Simulation summary

gas-phase dissociative ionization e⁻ + SiMe2(OSiMe3)2 → (CH3)2SiOSi(CH3)2OSi(CH3)3 + CH3⁺ + 2 e⁻, parent molecule: octamethyltrisiloxane / B2GP-PLYP-D3(BJ)//ωB97X-D3(BJ) (remark: not checked against measurements) / 0 K thermochemical limit for the reaction: 13.69 eV
V_O in amorphous In-Ga-Zn-O (In:Ga:Zn = 5:1:3 at. ratio), mean over O sites whose first shell is 1 Ga + 2 Zn / r²SCAN (remark: a learned potential made the glass; not checked against measurements) / ΔE relative to the O-site average, q = +2: 0.45 eV
Mo(N(CH3)2)4 adsorbed on Mo(110) precovered with 3.4 C2H5 per nm², in-plane cell area 1.75 nm² / RPBE//rev-vdW-DF2 (remark: the same calculation in rev-vdW-DF2 missed its lab check on clean surfaces; an adsorbed state may be short-lived) / adsorption energy difference from the bare surface (positive if weaker): 2.03 eV
cubic Y2O3, O-site B (BO) / HSE06 / B–Y nearest-neighbour bond length for charge -3: 2.28 Å / B off-site displacement, q = -3: 0.41 Å
isolated neutral Lu–W atom pair, lowest-energy state found, classical scattering from the repulsive branch, as a function of c.m. collision energy / scalar-relativistic PBE0 (remark: not checked against measurements) / transport cross section at 100 eV: 5.00 Å² / transport cross section at 300 eV: 3.39 Å² / transport cross section at 1000 eV: 2.07 Å² / transport cross section at 3000 eV: 1.24 Å²
Zn in place of one Co atom 0.9 Å below the Co/Si-terminated CoSi(100) surface, Zn relaxes off the site / rev-vdW-DF2 (remark: this method missed its lab check on pure metals) / ΔE_seg (this site minus the equivalent site at 4.3 Å depth): -1.14 eV
H occupying an interstitial site at the coincidence-site-lattice (CSL) interface of tetragonal MoSi2(110) and WC-structured TaN(0001) with N termination, area per solute 0.71 nm², supercell with 4:9 surface cells, rotation angle 0.1°, in-plane strains in TaN of 2.8% and 2.5% / r²SCAN (remark: this method missed its lab check; an idealized interface, with no sites tried inside the TaN; the host has moments that may be an artifact; the fracture surfaces are metastable) / free-surface minus interface segregation energy per solute atom (Rice-Wang, negative = embrittling), with the solute on the MoSi2 fracture surface: 0.08 eV / change in work of separation per unit area, solute on the MoSi2 fracture surface: 0.02 J m⁻²
diamond cubic Si in Fd-3m, Sc on Si's site, charge +1, Sc relaxed off the site, no free-carrier scattering, 1e20 defects/cm³ / r²SCAN + T-matrix and Boltzmann transport (remark: this method missed its lab check on dopants that give free carriers; rough, as its electronic state depends on the k-points; rough, as an atom is too loosely held to be harmonic; sensitive to a small gap between the defect's levels) / mean phonon-defect scattering rate at 1 THz (force-constant perturbation only): 0.68 ns⁻¹ / mean phonon-defect scattering rate at 1.5 THz (force-constant perturbation only): 6.2 ns⁻¹ / mean phonon-defect scattering rate at 2 THz (force-constant perturbation only): 130 ns⁻¹ / mean phonon-defect scattering rate at 3 THz (force-constant perturbation only): 130 ns⁻¹ / mean phonon-defect scattering rate at 4 THz (force-constant perturbation only): 180 ns⁻¹ / mean phonon-defect scattering rate at 6 THz (force-constant perturbation only): 150 ns⁻¹
Si on the Co site at the Σ11 (113)[1-10] symmetric tilt grain boundary of fluorite-structured CoSi2, 1.07 solutes per nm² of boundary / PBEsol (remark: not checked against measurements; the solute's site lies off the boundary plane) / minimum E_seg with respect to an equivalent bulk CoSi2 site (negative if bound): 0.02 eV
amorphous In-Ga mixed oxide with a molar In-to-Ga ratio of 2:1, In atom (bonded to 5 O; 3.63 Å from the defect) at an O vacancy (charge +2; the missing O was bonded to 2 In and 1 Ga; nearest metals Ga at 1.8 Å, In at 2.5 Å, In at 2.6 Å, In at 2.9 Å and In at 3.4 Å) / HSE06 on r²SCAN geometries (remark: such values missed their lab check, which had only other elements; a learned potential made the glass; includes a lasting rearrangement of the glass) / quadrupole coupling constant C_Q of ¹¹⁵In: 281 MHz
reaction cyclo[CH2CH2CH2CH2CH]* → cyclo[CH2CH2CH2CHCH]* + H* on N-terminated ε-TaN(10-11) / rev-vdW-DF2 (remark: this method missed its lab check) / forward barrier E_a,fwd, referenced to the adsorbed reactant: 0.33 eV
Si–F bond in gas-phase SiF / ωB97M-V//ωB97X-D3(BJ) (remark: not checked against measurements) / energy required to break the bond at T = 0 K: 6.13 eV
Pd3S in Cmcm, No. 63, r2SCAN-relaxed structure, b < c < a / HSE06 / Fermi velocity averaged over the Fermi surface: 6.15 ×10⁵ m/s
reaction Al(CH3)2(Cp)* → Al(CH3)(Cp)* + CH3* on Al/Ni-terminated NiAl(110) / rev-vdW-DF2 (remark: this method missed its lab check) / forward barrier E_a,fwd, referenced to the adsorbed reactant: 0.38 eV / TS energy vs. gas-phase reactant: -0.88 eV
monoclinic ZrO2 in P21/c, No. 14, O-site S (SO), 3-coordinate O site, mean O–Zr bond length 2.09 Å, spin-only moments 0 μB (charge 0) and 1 μB (charge -1) / HISS (remark: the host also self-traps holes; such values missed their lab check) / vertical emission energy for radiative hole capture at charge state -1: 4.93 eV
Si28B6P4O75 model of BPSG with three B and two P for every 14 Si, reaction Si-O + NH3 → Si-NH2 + H-O of one molecule with one Si-O bond, one site selected for low TS energy, d(Si–O) = 1.63 Å, ∠Si–O–P = 151°, attacked Si with 4 O neighbors, leaving O with 1 P and 1 Si / r²SCAN+rVV10 (remark: not checked against measurements; the glass is a bond-switching model) / initial-state energy (molecule next to the bond) referenced to the free gas and the bare glass: -0.54 eV
exchange reaction Ni(CH2CHCH2)2(g) + SiH2Cl2(g) → Ni(CH2CHCH2)Cl(g) + SiH2ClCH2CHCH2(g) / transition-state theory with Eckart tunneling on ωB97M-V//ωB97X-D3(BJ) (remark: not checked against measurements) / base-10 logarithm of the high-pressure-limit probability of reaction per collision at 100 °C: -16.4 / base-10 logarithm of the high-pressure-limit probability of reaction per collision at 200 °C: -14.2 / base-10 logarithm of the high-pressure-limit probability of reaction per collision at 300 °C: -12.7 / base-10 logarithm of the high-pressure-limit probability of reaction per collision at 400 °C: -11.7
unrelaxed (coherent) Si0.75Ge0.25(001)-(2×1) layer with the in-plane lattice of Si, −1.0% strain, Cl-terminated surface, reaction SiCl2(g) + Cl* → SiCl3* (insertion in a surface bond) at a surface Si atom, A = 2.36 nm² per surface cell / rev-vdW-DF2//r²SCAN+rVV10 (remark: not checked against measurements; one random arrangement of the alloy) / surface reaction barrier from the adsorbed reactant, E_act: 0.33 eV / transition-state energy relative to the separated reactants: 0.09 eV / reverse activation energy: 1.44 eV / E_a,overall (largest energy increase from any state to a later one): 0.33 eV
isolated neutral Ni–Rb atom pair, lowest-energy electronic solution found, vs. two non-interacting atoms / scalar-relativistic r²SCAN (remark: not checked against measurements) / interaction energy ΔE_int at 2 Å: 0.148 eV / interaction energy ΔE_int at 2.2 Å: -0.419 eV / interaction energy ΔE_int at 2.4 Å: -0.991 eV
TiO2 in the rutile structure, (111) epi layer, imposed strain = 50% of the fully clamped value on RuO2, sp. gr. C2/m / r²SCAN+rVV10 (remark: not checked against measurements; its symmetry isn't settled) / O character of the VBM: 0.98 / CBM Ti fraction: 0.97
free-standing (0001) film of 6 cation layers cut from layered hexagonal (P63/mmc) AlN, 3.3 x 3.3 x 4.1 Å reference cell for hkl, uncovered surfaces / one-shot HSE06 on r²SCAN+rVV10 orbitals and geometries (remark: not checked against measurements; the k-mesh can miss a band edge) / average ionization potential of the two surfaces: 6.14 eV / E_vac − E_CBM averaged over both faces: 1.49 eV / calculated band gap (counting any surface states): 4.7 eV
the gas-phase dissociative ionization e⁻ + YBr3 → YBr2⁺ + Br + 2 e⁻ / r²SCAN-D4//ωB97X-D3(BJ) (remark: not checked against measurements) / 0 K thermochemical limit for the reaction: 11.18 eV
AlH(N(CH3)2)2 adsorbed on Al-terminated θ-CuAl2(001) / detailed balance with unit sticking on rev-vdW-DF2 (remark: this method missed its lab check on binding energies) / base-10 logarithm of the desorption rate constant in s⁻¹ at 200 °C: -7.7 / base-10 logarithm of the desorption rate constant in s⁻¹ at 300 °C: -2.9 / base-10 logarithm of the desorption rate constant in s⁻¹ at 400 °C: 0.4
wurtzite ZnO in P63mc, Mn on Zn's site, charge +1, spin 2, about Cs symmetry, nucleus: Zn with 4 O at 1.95 to 2.00 Å, 3.32 Å from the atom with the most spin, mean of 2 alike / HSE06 (remark: the isotropic part lacks core polarization) / ⁶⁷Zn isotropic hyperfine interaction A_iso: 1.84 MHz / ⁶⁷Zn dipolar hyperfine coupling T (A∥ = a_iso + 2T): 0.21 MHz
YGa6 in P4/nbm, No. 125, r²SCAN geometry / PBEsol + Boltzmann transport with a constant mean free path (remark: the same calculation in r2SCAN missed its lab check; so anisotropic that a polycrystal's value can lie far from the mean) / normal Hall coefficient at 295 K (low field along a, negative for n-type conduction): -3.93 ×10⁻¹⁰ m³/C / R_H (ordinary, B → 0, B ∥ c, T = 295 K, negative if electron-like): 0.509 ×10⁻¹⁰ m³/C / ordinary Hall coefficient R_0 in the weak-field limit at 295 K, averaged over directions (negative for electron-like carriers): -2.45 ×10⁻¹⁰ m³/C
an interstitial N2 molecule in amorphous In-Ga-Zn oxide (In:Ga:Zn = 2:2:1), charge 0, as an N2 molecule, with N bonded to no metal, and N bonded to no metal / r²SCAN (remark: a learned potential made the glass) / N–N bond distance: 1.095 Å / harmonic frequency of the defect's highest localized mode with the host clamped: 2367 cm^-1 / average net Bader charge on that N: -0.06 e
Ru(0001), with a quarter layer of O in hcp hollows (2×2), surface Ru atom (bonded to H and 9 Ru; 1.2 Å below the adsorbate-free surface's top heavy atom) beside the adsorbed product of the step N2H4 → NHNH2* + H* (N2H4 dissociates at a bond to H), coverage 0.99 per nm² / r²SCAN ΔSCF on r²SCAN+rVV10 geometries (remark: the product may have lower forms) / Ru 3d5/2 core-level binding energy (CLBE, Fermi-level reference, aligned to one measured peak): 279.52 eV / Ru 3d5/2 chemical shift referenced to the substrate's own Ru 3d5/2 line: -0.47 eV / initial-state contribution to the substrate-referenced ruthenium 3d5/2 binding-energy shift: -0.39 eV / core-hole screening contribution to the Ru 3d5/2 BE shift relative to the substrate signal: -0.08 eV
rutile TiO2, Ti-site Cu (CuTi), charge 0, spin 3/2, about C1 symmetry, nucleus: O with 3 Ti at 1.91 to 2.00 Å, 3.54 Å from the atom with the most spin, mean of 2 alike / HSE06 (remark: a lower, rearranged state exists) / isotropic hyperfine interaction with the oxygen-17 nucleus: -2.04 MHz / uniaxial hyperfine constant b of the oxygen-17 nucleus (A∥ = a + 2b): -1.61 MHz / electric quadrupole interaction constant eQV_zz/h of O-17: 1.82 MHz / EFG asymmetry parameter η: 0.84 / N↑ − N↓ in the atom's Voronoi cell: 0.027 electrons / s-orbital spin population in the atom's PAW sphere: 0.001 electrons
antipolar orthorhombic (Pbca) Hf0.5Zr0.5O2 with Y on 6.25% of the cation sites and compensating vacancies on 1.56% of the O sites, clamped to the polar phase's (111) plane at +2% biaxial strain, in its own lowest orientation, one quasi-random Hf15Zr15Y2O63 cell / r²SCAN+rVV10 (remark: not checked against measurements) / min(a_pc, b_pc, c_pc): 5.079 Å / intermediate pseudocubic lattice constant: 5.133 Å / longest pseudocubic lattice parameter: 5.289 Å
the gas-phase dissociative ionization e⁻ + SiH4 → SiH3⁺ + H + 2 e⁻ / ωB97M-V//ωB97X-D3(BJ) (remark: not checked against measurements) / 0 K thermochemical limit for the reaction: 11.89 eV
amorphous InGaZnO4 with 3.4 oxygen atoms per nm² of its clean surface exchanged for bromine at 2 Br per O, surface area of 1.16 nm² per cell / HSE06//r²SCAN+rVV10 (remark: a rebuilt layer, which a real surface needn't reach; one patch of a glass that a learned potential made) / VBM of the upper half of the slab vs. vacuum: -7.71 eV / LUMO level of the upper half of the slab relative to vacuum: -5.11 eV
bond scission in a free FeCl2(CO)4 molecule to form FeCl2(CO)3 and CO / PBE0-D3(BJ)//ωB97X-D3(BJ) (remark: not checked against measurements; a ground state's spin is unsure) / energy required to break the bond at T = 0 K: 0.72 eV